When the (1 0 2) Sc3Cu2Ag surface (P4/mmm) is calculated with r2SCAN+rVV10, the surface energy γ is 1.7 J m-2.